{"compound": "Hf2Ti2Ge3", "space_group": "C2/m", "method": "MACE-MPA-0 (machine-learned potential)", "average volume per atom [Å³ per atom]": 17.7}
{"compound": "PbHg4S5", "space_group": "I4/mmm", "method": "PET-OMat-S (machine-learned potential)", "average volume per atom [Å³ per atom]": 22.8}
{"compound": "InGeO3", "space_group": "P-31m", "method": "DFT-PBEsol", "average volume per atom [Å³ per atom]": 14.6}
{"compound": "UNi2Al3", "space_group": "P6/mmm", "method": "DFT (LDA)", "remark": "not the ground state", "average volume per atom [Å³ per atom]": 14.7}
{"compound": "CIN", "space_group": "R3m", "system": "at 2 gigapascals", "method": "rVV10", "average volume per atom [Å³ per atom]": 21.9}
{"compound": "MgLi2SiSe4", "space_group": "I-42m", "method": "PET-OMAD-S (machine-learned potential)", "average volume per atom [Å³ per atom]": 23.0}
{"compound": "PdCu2Zn2", "space_group": "R-3m", "method": "hybrid DFT (HSE06)", "average volume per atom [Å³ per atom]": 13.4}
{"compound": "NiPtBi3", "space_group": "P2_1/m", "method": "DFT-PBEsol", "average volume per atom [Å³ per atom]": 22.8}